With optB88-vdW//r2SCAN+rVV10, we obtain for the reaction Mo(PhEt)2 → Mo(PhEt)* + PhEt* (Mo(PhEt)2 = bis(ethylbenzene)molybdenum) at a full inhibitor layer of pyridine (bound by pyridine → C5H4N* + ½ H2; 4.6 per nm²) on Mo (110), bare (1.54 nm² cell) (remark: not checked against measurements; a structure isn't fully relaxed; a surface atom is drawn up, over an unknown barrier; from a constrained structure, not a true saddle) a transition-state energy (relative to the separated reactants) of 5.94 eV, an activation barrier (from the adsorbed state) of 6.92 eV and a shift of the transition-state energy by the inhibitor (inhibited less uninhibited surface, each at its best site) of 8.87 eV.

Calculations on the electron-induced ion-pair dissociation of gaseous H₂NCH₂CH₂NH₂ into NH₂⁻ and rearranged NH₂CH₂CH₂⁺ (parent molecule: ethylenediamine) with B2GP-PLYP-D3(BJ)//ωB97X-D3(BJ) (remark: not checked against measurements) yield a thermochemical threshold energy at 0 K of 8.12 eV.

Calculations on the gas-phase dissociation AlCl2(StBu)⁺ → AlCl(StBu) + Cl⁺ with ωB97M-V//ωB97X-D3(BJ) (remark: not checked against measurements) yield a dissociation energy at 0 K of 9.14 eV.

With ωB97X-D3(BJ), we obtain for gaseous Ru(CH3C(CH2)CHC(CH2)CH2)(dmpd) (dmpd: 2,4-dimethylpentadienyl) a dipole moment of 1.89 D.

With transition-state theory on HSE06-D3(BJ)//r2SCAN+rVV10, we obtain for the reaction H* + H* → H2(g) (recombinative desorption) at neighbouring atoms of two dimers in one row (Si-H and Si-H) on otherwise clean Si(001)-2×1, calculated in a cell of four dimers (1.18 nm² cell) (remark: r2SCAN+rVV10 missed its lab check on barriers; a bare dimer is flat rather than buckled in some state; a state with two lone dangling bonds may have a lower, spin-polarized form; an unconfirmed saddle) a log10 of the rate constant of crossing the barrier in s⁻¹ (400 °C) of -2.1, a log10 of the rate constant of crossing the barrier in s⁻¹ (600 °C) of 1.7, a log10 of the rate constant of crossing the barrier in s⁻¹ (800 °C) of 4.1 and a log10 of the rate constant of crossing the barrier in s⁻¹ (1000 °C) of 5.7.

With HSE06, we obtain for N on O's site next to N on O's site in monoclinic HfO2 in P21/c (charge +2, spin 1, on the O site with 3 Hf at a mean 2.08 Å and the O site with 3 Hf at a mean 2.08 Å, about C1 symmetry, nucleus: Hf with 6 O at 2.03 to 2.27 Å and 1 N at 2.33 Å, 3.11 Å from the atom with the most spin, mean of 2 alike) (remark: the isotropic part lacks core polarization) an isotropic ¹⁷⁷Hf hyperfine coupling a of 33.6 MHz and an axial ¹⁷⁷Hf hyperfine coupling b (A∥ = a + 2b) of 3.15 MHz.

Calculations on gaseous NbOCl (name: chlorooxoniobium) with ωB97M-V without VV10//ωB97X-D3(BJ) (remark: not checked against measurements) yield a mean static electronic polarizability of 10.6 Å³.

With r2SCAN-D4//ωB97X-D3(BJ), we obtain for the ionizing electron collision with gas-phase CH₂=CHCN that yields the CH₂CCN cation, a neutral H atom and 2 free electrons (parent molecule: acrylonitrile) a thermochemical threshold energy at 0 K of 13.51 eV.